{"compound": "Ti6Se5O", "space_group": "P-62m, No. 189", "method": "DFT-PBEsol", "remark": "doubtful: the cell and its end members may not have kept one structure", "ΔE_mix vs. P-6m2 TiO and P-6m2 TiSe [meV/atom]": 167.8}